Computed values

## ordered In0.75Ga0.25N [P-43m]
PBE+D3 results
average volume per atom: 15.0 Å3/atom